DFT results

Q: What does harmonic transition-state theory on RPBE//rev-vdW-DF2 give for the reaction Ru(acac)2(CO)2* → Ru(acac)2(CO)* + CO* on Ru(0001) precovered with 7.5 H per nm² (1.59 nm² cell, acac: acetylacetonate) (remark: any barrier to entering the layer is left out; may be too fast, as any rise to the separated fragments isn't counted)?
A: The log10 of the reactive sticking coefficient at 300 °C, neglecting site blocking by the layer is -17.8.

Task: estimate the harmonic transition-state theory on rev-vdW-DF2 result for the surface reaction MoCl4_ads → MoCl3_ads + Cl_ads on Mo(110) with 10.7 × 10¹⁴ cm⁻² of preadsorbed H (lateral cell area: 1.12 nm²) (remark: this method missed its lab check on clean surfaces' barriers; may be too fast, as any rise to the separated fragments isn't counted).
Answer: log10 of the reactive sticking coefficient at 300 °C, neglecting site blocking by the layer 0.0